Formula, Space group, System, Theory, Result
monoclinic hafnium dioxide, P21/c, "C_{O}, 3-fold O site, q = +4, relaxed to an off-site C_i–V_O-like geometry", HSE06, distance from C to O (the nearest O among the neighbors of C and of its starting site) 1.30 Å; stretching force constant between C and O (the nearest O among the neighbors of C and of its starting site) 36.4 eV/Å²; distance from C to O (the 2nd nearest O among the neighbors of C and of its starting site) 1.31 Å; stretching force constant between C and O (the 2nd nearest O among the neighbors of C and of its starting site) 34.2 eV/Å²; distance from C to O (the 3rd nearest O among the neighbors of C and of its starting site) 2.38 Å; stretching force constant between C and O (the 3rd nearest O among the neighbors of C and of its starting site) 0.0 eV/Å²
monoclinic ZrO2, P21/c, "C on Zr's site, neutral, C relaxed off the site, like an interstitial beside a vacancy", GGA-PBEsol, distance from C to O (the 2 nearest O among the neighbors of C and of its starting site) 1.28 Å; stretching force constant between C and O (the 2 nearest O among the neighbors of C and of its starting site) 36.6 eV/Å²; distance from C to O (the 3rd nearest O among the neighbors of C and of its starting site) 1.31 Å; stretching force constant between C and O (the 3rd nearest O among the neighbors of C and of its starting site) 29.0 eV/Å²; distance from C to O (the 4th nearest O among the neighbors of C and of its starting site) 2.55 Å; stretching force constant between C and O (the 4th nearest O among the neighbors of C and of its starting site) -0.3 eV/Å²
α-beryllia, -, "C_{Be}, net charge +2 e", GGA-PBEsol, distance from C to O (the 4 nearest O) 1.43 Å; stretching force constant between C and O (the 4 nearest O) 9.0 eV/Å²
monoclinic gallia, -, "C_{O}, O site with CN = 3 (two neighbors are tetrahedral Ga), charge 0, C off-center after relaxation", GGA-PBEsol, distance from C to O (the nearest O among the neighbors of C and of its starting site) 1.57 Å; stretching force constant between C and O (the nearest O among the neighbors of C and of its starting site) 6.7 eV/Å²; distance from C to Ga (the 2 nearest Ga among the neighbors of C and of its starting site) 1.94 Å; stretching force constant between C and Ga (the 2 nearest Ga among the neighbors of C and of its starting site) 12.0 eV/Å²; distance from C to Ga (the 3rd nearest Ga among the neighbors of C and of its starting site) 1.98 Å; stretching force constant between C and Ga (the 3rd nearest Ga among the neighbors of C and of its starting site) 10.8 eV/Å²
periclase (magnesia), -, "C_{i}, charge state 0, 2 unpaired spins", GGA-PBEsol, distance from C to O (the nearest O) 1.30 Å; stretching force constant between C and O (the nearest O) 52.3 eV/Å²; distance from C to Mg (the 3 nearest Mg) 2.05 Å; stretching force constant between C and Mg (the 3 nearest Mg) 8.3 eV/Å²
bixbyite In2O3, Ia-3, "C on O's site, charge +4, C relaxed off the site, like an interstitial beside a vacancy", HSE06, distance from C to O (the nearest O among the neighbors of C and of its starting site) 1.27 Å; distance from C to O (the 2nd nearest O among the neighbors of C and of its starting site) 1.29 Å; distance from C to In (the nearest In among the neighbors of C and of its starting site) 2.24 Å; distance from C to In (the 2nd nearest In among the neighbors of C and of its starting site) 2.63 Å; distance from C to In (the 3rd nearest In among the neighbors of C and of its starting site) 2.98 Å; distance from C to In (the 4th nearest In among the neighbors of C and of its starting site) 3.19 Å